With LDA, we obtain for a neutral Zn vacancy (site 3 of 3) in Cd5Zn3SSe7 in R3m (48-atom cell) (remark: doubtful) a calculated widest gap near the Fermi level of 0.287 eV.